Computed values

According to HSE06 on r2SCAN geometries, an O atom (bonded to 2 In and 1 Ga; to 2 In, 1 Ga and 1 Zn without the defect; 3.05 Å from the defect) at interstitial H (charge -1; as a hydroxyl; nearest metals Zn at 2.5 Å, Ga at 2.8 Å, In at 2.9 Å, Zn at 3.0 Å and Ga at 3.1 Å) in amorphous InGaZnO4 (cooled at 270 K/ps) (remark: such values missed their lab check; a learned potential made the glass; metals trap two of the electrons, and in HSE06 such forms are almost never as stable as charge +1; includes a lasting rearrangement of the glass) has a quadrupole coupling C_Q of ¹⁷O of -3.69 MHz.